DFT results

When NbWMoSe6 (Cm, monoclinic) (-1% equibiaxial strain in (010)) is calculated with GFN1-xTB (tight binding), the N(E) within ~0.2 eV of EF is 0.793 states/eV per atom.
When gamma titanium monoaluminide (+1% uniaxial deformation along [001], cell otherwise fixed) is calculated with SCAN+rVV10, the N(E) within ~0.2 eV of EF is 0.762 states/eV per atom, the average Fermi velocity is 4.162 10⁵ m/s, the strain energy per atom is 1.087 meV per atom and the σ (uniaxial, tension positive) is 2.186 GPa.
We ran DFT-r2SCAN on AuTl (Pnma, orthorhombic) and found that its N(E) within ~0.2 eV of EF is 0.304 states/eV per atom.
We ran r2SCAN+D3(BJ) on ordered Ta3Te1.5S0.5 (Amm2, orthorhombic) (at 6 gigapascals) and found that its N(E) within ~0.2 eV of EF is 0.592 states/eV per atom.
We ran DFT (LDA) on NaHg (Cmcm, orthorhombic) and found that its N(E) within ~0.2 eV of EF is 0.365 states/eV per atom.
When YCu2Sn2 (P4/nmm, tetragonal) (+2% equibiaxial strain in (001)) is calculated with HSE12s (remark: doubtful), the N(E) within ~0.2 eV of EF is 0.256 states/eV per atom and the strain energy per atom is 5.998 meV per atom.
When CaAuCd3 (I4mm, tetragonal) is calculated with DFT-r2SCAN, the N(E) within ~0.2 eV of EF is 0.463 states/eV per atom.
We ran BLYP on Pd2Sn3 (P63/mmc, hexagonal) (-4.5% biaxial (10-10) strain at constant perpendicular cell length) and found that its N(E) within ~0.2 eV of EF is 0.293 states/eV per atom.
We ran DFT-PBEsol on Mo5RhPt2 (P3m1, trigonal) (constrained to the Ru5RhPt2 lattice) and found that its N(E) within ~0.2 eV of EF is 0.884 states/eV per atom.
When Fe3Pt4Ga (Pmmm, orthorhombic) is calculated with DFT-r2SCAN, the N(E) within ~0.2 eV of EF is 0.501 states/eV per atom, the DOS spin polarization near EF is -55.26 %, the largest local spin magnetic moment μ_spin is 3.343 μ_B and the mL (most magnetic element) is 0.064 μ_B.
We ran LAK on Ti5Cr (Cmmm, orthorhombic) and found that its N(E) within ~0.2 eV of EF is 1.040 states/eV per atom.
When Ca2Co3Ag (R-3m) is calculated with DFT (LDA), the N(E) within ~0.2 eV of EF is 0.831 states/eV per atom, the DOS spin polarization near EF is -38.98 %, the largest local spin magnetic moment μ_spin is 1.206 μ_B, the MAE (positive for easy axis) is 0.024 meV per atom, the magnetocrystalline anisotropy constant K (K > 0 for an easy axis) is 0.251 MJ/m³ and the mL (most magnetic element) is 0.079 μ_B.